- Hg2Al (P21/m): GGA-PBEsol mean bond length between the Hg site and its 12 nearest neighbours 3.194 angstrom